Simulation summary

According to r2SCAN on r2SCAN+rVV10 geometries, the reaction Si-O + H2 → Si-H + H-O of one molecule with one Si-O bond in a-Hf2Si2O5N2 (at one 1.63 Å bond picked for a low product, with the attacked Si bonded to 1 O and 3 N, and the leaving O to 1 Si and 2 Hf at angles of 123° and 126° to the bond) (remark: barely checked against measurements; a learned potential made the glass; probably about 0.2 eV too low, to judge by coupled cluster on molecules; the search is unsure in glasses with a metal; the highest of 2 saddles; a higher saddle may lie on the way) has a transition-state energy relative to the gas-phase molecule and pristine glass of 3.57 eV and an activation energy E_a from the lowest-energy pre-reaction state at the bond of 3.68 eV. According to PBE0-D3(BJ)/SMD//B3LYP-D4, Si–O bond cleavage in Si(OH)F2-OSiH3 (a cluster model of SiO2) by HF in aqueous solution (no explicit water beyond the model, etchant concentration 1 mol·L⁻¹, associative mechanism) (remark: this method missed its lab check; the change with temperature is unreliable) has a decadic logarithm of the Eyring–Polanyi rate per bond in s⁻¹ at 80 °C with etchant at 1 mol dm⁻³ of -2.3.